Simulation summary

| Compound | Space group | Case | Functional | Electronic density of states near the Fermi level (within about 0.4 eV) [states/eV per atom] |
|---|---|---|---|---|
| Ca2Cu4GaSi3 | P-4m2 | neutral Ca-on-Cu antisite (site 1 of 3), 30-atom cell | DFT-PBEsol | 0.380 |
| TaV5C6 | C2/m | neutral C vacancy (site 2 of 2), 36-atom cell | DFT-PBEsol | 0.538 |
| La3Pt4 | R-3 | Ca substituting for La, 1 in 12 | DFT-PBEsol | 0.429 |
| rhombohedral Mg2In3 | R-3m | neutral In vacancy defect (next to 6 In and 6 Mg), 35-atom host supercell | DFT (r2SCAN) | 0.363 |
| Sr6NbO8 | I4/mmm | S substituting for O (6-fold site), 1 in 16 | optPBE-vdW | 0.453 |
| cubic YbAs | Fm-3m | La substituting for Yb, 1 of 16 replaced | DFT-PBEsol | 4.985 |
| tetragonal HfZr3N4 | P4/mmm | O substituting for N (next to 6 Zr), 1 of 16 replaced | DFT-PBEsol | 0.338 |
| D022 VAl3 | I4/mmm | Au substituting for V, 20% Au | WC | 0.416 |